1. TaNbCTe2 (P3m1, No. 156): r2SCAN+rVV10 L* (CIELAB colour) 70, CIELAB a* 0.00, b* (CIELAB color) -6, colour coordinate C* (CIELAB) 6
2. SmCoAsO (P4/nmm, No. 129): r²SCAN L* (CIELAB colour) 66, CIELAB a* 2, b* (CIELAB color) 5, colour coordinate C* (CIELAB) 5